SbN₂Te₂ (C2/m, monoclinic) by r²SCAN+rVV10 => hyperbolic bandwidth 0.41 eV, average interband ε₂ between 800 and 2500 nm 3.1
Fe5Ge (P-3m1) by r²SCAN => hyperbolic bandwidth 0.00 eV, average interband ε₂ between 800 and 2500 nm 37
CaY₂Ag₃ (P-3m1, trigonal) by r²SCAN => hyperbolic bandwidth 0.00 eV, average interband ε₂ between 800 and 2500 nm 22
Mg₄In₄Sn₅ (I4/m, tetragonal) by r²SCAN => hyperbolic bandwidth 0.00 eV, average interband ε₂ between 800 and 2500 nm 94
La₃Sc₂Ga₄ (C2/m, monoclinic) by r²SCAN => hyperbolic bandwidth 0.00 eV, average interband ε₂ between 800 and 2500 nm 33
Ba₂Au₄ZnGa₃ (P-4m2, tetragonal) by r²SCAN => hyperbolic bandwidth 0.00 eV, average interband ε₂ between 800 and 2500 nm 32
MgAg2In (P63/mmc) by r²SCAN => hyperbolic bandwidth 0.00 eV, average interband ε₂ between 800 and 2500 nm 17
La5Rh2Pt2 (Cmce) by r²SCAN => hyperbolic bandwidth 0.00 eV, average interband ε₂ between 800 and 2500 nm 49
La8AuIn2 (C2/m) by r²SCAN => hyperbolic bandwidth 0.00 eV, average interband ε₂ between 800 and 2500 nm 48
Y3Mg4Pt4 (Immm) by r²SCAN => hyperbolic bandwidth 0.00 eV, average interband ε₂ between 800 and 2500 nm 45
La₂Cu₂Al₃ (C2/m, monoclinic) by r²SCAN => hyperbolic bandwidth 0.00 eV, average interband ε₂ between 800 and 2500 nm 39
LaRhPtSn₂ (P4/nmm, tetragonal) by r²SCAN => hyperbolic bandwidth 0.00 eV, average interband ε₂ between 800 and 2500 nm 35
Ba₂CuAu₆Ga (R-3m, rhombohedral) by r²SCAN => hyperbolic bandwidth 0.00 eV, average interband ε₂ between 800 and 2500 nm 26
MnNi₅ (Cmmm, orthorhombic) by r²SCAN => hyperbolic bandwidth 0.00 eV, average interband ε₂ between 800 and 2500 nm 39
Sr₃RhIn₃Sn₂ (P-62m, hexagonal) by r²SCAN => hyperbolic bandwidth 0.00 eV, average interband ε₂ between 800 and 2500 nm 24
ErFe2Ge2 (I4/mmm) by r²SCAN => hyperbolic bandwidth 0.00 eV, average interband ε₂ between 800 and 2500 nm 26
ScNi₂B₄ (Immm, orthorhombic) by r²SCAN => hyperbolic bandwidth 0.00 eV, average interband ε₂ between 800 and 2500 nm 23
ordered CaMg₀.₂₅Zn₀.₇₅ (R-3m, rhombohedral) by r²SCAN => hyperbolic bandwidth 0.00 eV, average interband ε₂ between 800 and 2500 nm 11
HfFe4B2 (P42/mnm) by r²SCAN => hyperbolic bandwidth 0.00 eV, average interband ε₂ between 800 and 2500 nm 42
MgIn12Sn3 (P4/mmm) by r²SCAN => hyperbolic bandwidth 0.00 eV, average interband ε₂ between 800 and 2500 nm 78
Ir₃CuGa₄ (I4/mmm, tetragonal) by r²SCAN => hyperbolic bandwidth 0.00 eV, average interband ε₂ between 800 and 2500 nm 32
Mg₈Ni₂In₃ (Cmmm, orthorhombic) by r²SCAN => hyperbolic bandwidth 0.00 eV, average interband ε₂ between 800 and 2500 nm 49
PdIn₂ (Fddd, orthorhombic) by r²SCAN => hyperbolic bandwidth 0.00 eV, average interband ε₂ between 800 and 2500 nm 51
Ca₂InBi₅ (Cmmm, orthorhombic) by r²SCAN+rVV10 => hyperbolic bandwidth 0.00 eV, average interband ε₂ between 800 and 2500 nm 59
ScZn₂In (P4/mmm, tetragonal) by r²SCAN => hyperbolic bandwidth 0.00 eV, average interband ε₂ between 800 and 2500 nm 25
Y2TiNi3Ge4 (P-4m2) by r²SCAN => hyperbolic bandwidth 0.00 eV, average interband ε₂ between 800 and 2500 nm 30
Zr6RuIn (R-3) by r²SCAN => hyperbolic bandwidth 0.00 eV, average interband ε₂ between 800 and 2500 nm 49
Mg₂RhAl (P4mm, tetragonal) by r²SCAN => hyperbolic bandwidth 0.00 eV, average interband ε₂ between 800 and 2500 nm 41
MgHfTa (Cmme, orthorhombic) by r²SCAN => hyperbolic bandwidth 0.00 eV, average interband ε₂ between 800 and 2500 nm 49
Ni₃Al₉Si (P6₃/mmc, hexagonal) by r²SCAN => hyperbolic bandwidth 0.00 eV, average interband ε₂ between 800 and 2500 nm 86
BaPt2Sb2 (P21/m) by r²SCAN => hyperbolic bandwidth 0.00 eV, average interband ε₂ between 800 and 2500 nm 26
BaAu₂Al₂ (I4/mmm, tetragonal) by r²SCAN => hyperbolic bandwidth 0.00 eV, average interband ε₂ between 800 and 2500 nm 32